Crystal	Space group	System	Theory	Remark	Surface energy [J/m²]
Ag1 Cu8(10-11) surface	No. 148	d_slab = 7.6 Å	SG4	doubtful: it includes the strain energy of another functional's geometry	1.93
Nb3 Ti4(101) surface	No. 139	d_slab = 9.7 Å	OFR2	doubtful: it includes the strain energy of another functional's geometry	2.09
Ir2 Nb1(001) surface	No. 141	d_slab = 6.0 Å	r2SCAN	-	3.11
Hf1 Sc2 Zn6(10-10) surface	No. 191	d_slab = 19.3 Å	HISS	doubtful: it includes the strain energy of another functional's geometry	1.60
C1 Rh1 V2(11-20) surface	No. 194	d_slab = 5.7 Å	PBEsol	-	3.23
HgC4N2H4Br2(100) surface	No. 12	d_slab = 11.9 Å	r2SCAN	-	0.06
Ag3 Cu1(11-20) surface	No. 187	d_slab = 5.6 Å	LDA	doubtful: it includes the strain energy of another functional's geometry	1.36
MgRuIrSn	F-43m	(110) surface, 4.4 Å film	PBEsol	-	1.69
B1 Co1 Mg1(101) surface	No. 129	d_slab = 11.9 Å	MS0	doubtful: it includes the strain energy of another functional's geometry	2.16
Ba1 Ca1 Si1(010) surface	No. 62	d_slab = 7.5 Å	r2SCAN+D3(BJ)-ATM	-	0.83
Ag1 Au3 Sn2(100) surface	No. 63	d_slab = 12.0 Å	HSE06	doubtful: it includes the strain energy of another functional's geometry	0.47
Ta1 Ti1 W2(010) surface	No. 44	d_slab = 6.8 Å	HSE06	doubtful: it includes the strain energy of another functional's geometry	3.01
Pb2 Se1 Sn2 Te3(010) surface	No. 12	d_slab = 6.7 Å	r2SCAN+rVV10	doubtful: it includes the strain energy of another functional's geometry	0.60
KCl2	C2/m	(010) surface, 10.8 Å film	TPSS	doubtful: it includes the strain energy of another functional's geometry	0.26
β-KBH4(001) surface	-	d_slab = 6.5 Å	PBEsol+D3(BJ)	doubtful: it includes the strain energy of another functional's geometry	0.27
Co5 Ni2(001) surface	No. 12	d_slab = 5.4 Å	PET-OMat-S (machine-learned potential)	-	2.60
Ag2 Hg1 I2 S1(100) surface	No. 36	d_slab = 6.8 Å	r2SCAN+rVV10	-	0.26
TiMoSn	I4/mmm	(110) surface, 6.7 Å film	HSE06	doubtful: it includes the strain energy of another functional's geometry	1.76
AgIBr2	C2/m	(100) surface, 3.7 Å film	HSE06	-	0.05
TaW3Mo8	Immm	(001) surface, 9.4 Å film	MS-B86bl	doubtful: it includes the strain energy of another functional's geometry	3.56
Cu1 In1 Mg1 Pt1(110) surface	No. 216	d_slab = 9.0 Å	HSE06	doubtful: it includes the strain energy of another functional's geometry	0.96
Ir1 Pt1(10-11) surface	No. 166	d_slab = 4.7 Å	PET-OMat-S (machine-learned potential)	-	1.97
CoNi3Al3	Imm2	(010) surface, 8.8 Å film	MACE-MPA-0 (machine-learned potential)	-	1.97
Ag1 Pt2 Zn2(100) surface	No. 127	d_slab = 3.7 Å	r2SCAN+SOC	-	1.55